First-principles data

The (112) surface plane of BaSm₂FeS₅ (barium samarium iron sulfide) (space group I4/mcm, No. 140) was studied in r²SCAN, where its surface energy equals 0.60 J m-2.

Within r²SCAN+rVV10, the (001) surface of BaSn2O2(OH)2 (space group P21/m) is found to have a surface energy of 0.28 J m-2.

The (011) surface plane of Ca₄ZrN₄ (calcium zirconium nitride) (space group P1̄, No. 2) was studied in r²SCAN, where its surface energy equals 1.16 J m-2.

Within r²SCAN, the (110) surface plane of Gd₃InN (gadolinium indium nitride) (space group Pm3̄m, No. 221) is found to have a surface energy of 1.24 J m-2.

the (100) Ag₂GeTeS₂ surface (space group Imm2, No. 44) was studied in r²SCAN+rVV10, where its surface energy equals 0.41 J m-2.

Within r²SCAN+rVV10, the (101̄2) surface plane of AlHf₄N₃ (aluminum hafnium nitride) (space group P6₃/mmc, No. 194) is found to have a surface energy of 2.40 J m-2.

Within r²SCAN, the (101) surface of BeGeP2 (space group I-42d) is found to have a surface energy of 1.16 J m-2.

Within r²SCAN+U+rVV10, the (0001) surface plane of CuMn₂O₆ (copper manganese oxide) (space group P3̄1m, No. 162) is found to have a surface energy of 0.99 J m-2.